Simulation summary

crystal	space group	system	functional	result
C14H20CuF12N2O2	P2/c	at 1.5 GPa	EV93	magnetic moment 0.02 μ_B/atom
MoSi2Ta3	Fmm2	-	PET-MAD-S 1.6 (machine-learned potential)	cell volume per atom 15.5 Å³ per atom